DFT results

GGA-PBEsol run on MgPb5SSe5 [P2/m], +4.5% biaxial strain in the (001) plane (remark: without LO-TO splitting) finished: highest-frequency Γ mode without LO–TO splitting = 195 1/cm
GGA-PBEsol run on V3PtN [Pm-3m] (remark: without LO-TO splitting) finished: highest-frequency Γ mode without LO–TO splitting = 729 1/cm
GGA-PBEsol run on La₄Se₃O₄ [Amm2], -0.8% biaxial strain in the (010) plane (remark: without LO-TO splitting) finished: highest-frequency Γ mode without LO–TO splitting = 477 1/cm
HSE06 run on TiS [P63/mmc], -3.6% uniaxial strain along [1-100], other dimensions held (remark: without LO-TO splitting) finished: highest-frequency Γ mode without LO–TO splitting = 373 1/cm
vdW-DF2 run on D022 VPd3 [I4/mmm] (remark: without LO-TO splitting) finished: highest-frequency Γ mode without LO–TO splitting = 187 1/cm
r²SCAN run on Na3Ag2AuF6 [C2/m], +0.8% biaxial strain in the (001) plane (remark: without LO-TO splitting) finished: highest-frequency Γ mode without LO–TO splitting = 516 1/cm
HSE06+D3(BJ) run on In4Se3S [R3m], +1% biaxial strain in the (0001) plane (remark: without LO-TO splitting) finished: highest-frequency Γ mode without LO–TO splitting = 270 1/cm
GGA-PBEsol run on TiZnNi6 [Cmmm] (remark: without LO-TO splitting) finished: highest-frequency Γ mode without LO–TO splitting = 285 1/cm